formula	symmetry	functional	remark	calculated onset above band gap [eV]	onset of direct absorption at 10 per μm [eV]	direct absorption at 589 nm [per μm]	efficiency of an ideal solar cell 0.5 μm thick by direct absorption [%]
BiNa2AsSe4	P2/m	r²SCAN+rVV10 shifted to the HSE06 gap	-	0.56	2.10	10	17.3
BaNiRuO6	C2	r²SCAN+U shifted to the HSE06 gap	-	0.05	1.63	16	31.7
W2MoSe4S2	P3m1	r²SCAN shifted to the HSE06 gap with spin–orbit coupling	-	0.78	2.17	8.1	13.1
PuBiK2S4	P2/m	r²SCAN+rVV10 shifted to the HSE06 gap	-	0.35	4.04	0.00	5.7
PmNdK2Te4	P2/m	r²SCAN+rVV10 shifted to the HSE06 gap	4f levels left out	0.76	2.75	0.00	6.9
SnPTe3	Pc	r²SCAN+rVV10 shifted to the HSE06 gap	-	0.12	1.61	29	28.5
AgCeNaS3	P2_1/m	r²SCAN shifted to the HSE06 gap	-	0.12	2.00	17	24.7
VIn2ScO6	R3	r²SCAN+U shifted to the HSE06 gap	-	0.37	4.91	0.00	4.1